DFT results

compound, system, theory, remark, segregation energy from a substitutional site in bulk Ir (negative if bound) (most stable site) [eV]
zinc at the Σ3 (111)[1-10] symmetric tilt grain boundary in fcc iridium, A = 0.77 nm² per solute, DFT (r2SCAN), this method missed its lab check, -0.20